DFT results

| Formula | Space group | Theory | Result |
|---|---|---|---|
| Ag3Sc3TiTe8 | R-3m | r2SCAN+rVV10 | calculated band gap with spin-orbit coupling 0.00 eV |
| CaInGa2 | P4/mmm | r2SCAN | states at the Fermi level 0.38 per eV per atom |
| SrAu2Zn2In | P-3m1 | r2SCAN | width of hyperbolic range 0.34 eV; mean interband ε2 from 800 to 2500 nm 22 |
| BaAg2GaTe4 | I-42m | r2SCAN+rVV10 | states at the Fermi level 0.42 per eV per atom |
| Ga5As2PS3 | Pmm2 | GW (G₀W₀@r2SCAN) | calculated band gap 2.30 eV |
| BaMgIrGa2 | P4/mmm | r2SCAN | resistivity times mean free path along worst axis 31.0 ×10⁻¹⁶ Ω m²; spin polarisation of current 15 % |
| La2CoGaC | P4/mmm | r2SCAN | largest spin moment within a sphere 1.38 μB |
| Mn2Fe3Sb(PO4)6 | R3 | r2SCAN+U | electrons per atom (filled shells, Sb 5p) 1.1; band centre from the valence band top (filled shells, Sb 5p) -7.65 eV; electrons per atom (filled shells, P 3p) 1.0; band centre from the valence band top (filled shells, P 3p) -5.68 eV; electrons per atom (filled shells, O 2p) 5.1; band centre from the valence band top (filled shells, O 2p) -3.50 eV |